{"compound": "trigonal La2NiPd3Ga2", "space_group": "P3m1", "method": "DFT-r2SCAN", "density of states at the Fermi level [per eV per atom]": 0.54}
{"compound": "LaMgAu2Zn", "space_group": "I-4m2", "method": "DFT-r2SCAN", "density of states at the Fermi level [per eV per atom]": 0.58}
{"compound": "rhombohedral Ag7SbSe6", "space_group": "R3", "method": "DFT-r2SCAN", "density of states at the Fermi level [per eV per atom]": 0.069}
{"compound": "monoclinic Hf3TaB4", "space_group": "Pm", "method": "DFT-r2SCAN", "density of states at the Fermi level [per eV per atom]": 0.34}
{"compound": "tetragonal Rh2CoAl", "space_group": "P4/mmm", "method": "DFT-r2SCAN", "density of states at the Fermi level [per eV per atom]": 0.55}
{"compound": "orthorhombic ZrTa2Mo", "space_group": "Immm", "method": "DFT-r2SCAN", "density of states at the Fermi level [per eV per atom]": 0.96}
{"compound": "orthorhombic Ag4Au4In3", "space_group": "Immm", "method": "DFT-r2SCAN", "density of states at the Fermi level [per eV per atom]": 0.30}
{"compound": "rhombohedral ordered Ba0.6Sr0.4", "space_group": "R-3m", "method": "DFT-r2SCAN", "density of states at the Fermi level [per eV per atom]": 1.13}
{"compound": "tetragonal ordered Ba0.5Ca0.5RhGe", "space_group": "P4mm", "method": "r²SCAN+rVV10", "density of states at the Fermi level [per eV per atom]": 0.52}
{"compound": "La3AuGe2", "space_group": "Pnma", "method": "DFT-r2SCAN", "density of states at the Fermi level [per eV per atom]": 0.48}
{"compound": "inverse perovskite Yb3SnO", "method": "DFT-r2SCAN", "density of states at the Fermi level [per eV per atom]": 0.39}
{"compound": "monoclinic Rh2Zn", "space_group": "Cm", "method": "DFT-r2SCAN", "density of states at the Fermi level [per eV per atom]": 0.86}